Simulation summary

Formula; Space group; Case; Functional; Remark; Result
Pd6Zn2B; Fm-3m; -; DFT-r2SCAN; -; mean density of states in a window of roughly ±0.2 eV centred on EF 0.379 states/eV per atom
MoNiCu2; P4mm; (110)-oriented surface, 9.1 Å film; HSE12s; -; mean density of states in a window of roughly ±0.2 eV centred on EF 0.522 states/eV per atom
ScAl2Si2; P-3m1; (0001)-oriented surface, 12.3 Å film; SCAN+rVV10; doubtful; mean density of states in a window of roughly ±0.2 eV centred on EF 0.410 states/eV per atom
Sc2HfNiCu2Al3; Amm2; -; DFT-HSE06; -; mean density of states in a window of roughly ±0.2 eV centred on EF 0.354 states/eV per atom
Sc3Se; Cmcm; -; DFT (LDA); -; mean density of states in a window of roughly ±0.2 eV centred on EF 1.081 states/eV per atom
Y2Cu6Al; P-3m1; (11-20) surface, 10.7 Å film; r2SCAN+SOC; -; mean density of states in a window of roughly ±0.2 eV centred on EF 0.554 states/eV per atom
MnAsSe; -; (001)-cut slab, about 8 Å thick (on the ordered crystal's own axes), with Sb for the outermost As; DFT-PBEsol; -; "mean density of states in a window of roughly ±0.2 eV centred on EF 0.465 states/eV per atom; electron spin polarization in an energy window around EF 8.04 %; largest atomic spin magnetic moment 2.973 μB"
Nb2In5; -; (100)-cut slab, about 10 Å thick, with Al for the outermost In; mBEEF; -; mean density of states in a window of roughly ±0.2 eV centred on EF 0.701 states/eV per atom